Calculated properties

DFT-PBEsol predicts that PdPtSi (P-62m, #189) has an electrical resistivity at 300 K of 21 micro-ohm cm.
DFT-PBEsol predicts that Mg2Ni9Ga8 (R-3m) has an electrical resistivity at 300 K of 10 micro-ohm cm.
DFT (r2SCAN) predicts that Dy3NiAl3Ge2 (P-62m, #189) has an electrical resistivity at 300 K of 44 micro-ohm cm.
DFT (r2SCAN) gives ZrBeC (P6_3/mmc, #194) an electrical resistivity at 300 K of 7 micro-ohm cm.